Computed values

initially bare bixbyite Y2O3(111), after replacing 6.2 O per nm² by 2 Cl each, 1.94 nm² cell | r2SCAN+rVV10 (remark: a rebuilt layer, which a real surface needn't reach) | shift of the vacuum level from the unmodified surface, relative to the potential deep in the slab 2.40 eV